DFT results

formula & system & method & remark & result \\
\hline
α-quartz SiO2 & N_O-H_i pair, charge -1, spin 1/2, about C1 symmetry, nucleus: O with 2 Si at 1.60 to 1.68 Å, 2.73 Å from the atom with the most spin & HSE06 & this charge is never the stable one & a_iso(¹⁷O) -124 MHz; anisotropic part b of the ¹⁷O hyperfine interaction (A∥ = a_iso + 2b) -12.5 MHz; e²qQ/h for ¹⁷O -4.98 MHz; EFG asymmetry parameter η 0.48; atomic spin population (Voronoi partitioning) 0.094 electrons; s-orbital spin population in the atom's PAW sphere 0.013 electrons \\
monoclinic HfO2 & Al_Hf-H_i pair, charge +1, spin 1/2, about C1 symmetry, nucleus: O with 3 Hf at 2.13 to 2.20 Å, with the most spin & PBEsol on HSE06 geometries & a lower, rearranged state exists & a_iso(¹⁷O) -25.3 MHz; anisotropic part b of the ¹⁷O hyperfine interaction (A∥ = a_iso + 2b) -80.7 MHz; e²qQ/h for ¹⁷O -7.39 MHz; atomic spin population (Voronoi partitioning) 0.525 electrons \\